First-principles data

r2SCAN+rVV10 run on hydroxyl-terminated wurtzite ZnO(0001) with bridging OH at a surface density of 5.6 nm⁻², Sn atom (in ClHOSn; bonded to O and Cl, and to 2 O of the surface) of the adsorbed product of the step O-SnCl3* + H2O → O-SnCl2(OH)* + HCl (earlier: SnCl4 binds at O-H and loses Cl as HCl), at a coverage of 0.92/nm² (remark: the slab has an unscreened polarization field; the product may have lower forms) finished: r(Sn-O) = 2.09 Å, r(Sn-Cl) = 2.31 Å, min. Sn-O bond length (to surface) = 1.90 Å, longest Sn–O(surf) bond length = 2.02 Å, z − z(top heavy atom of the adsorbate-free surface) = 1.3 Å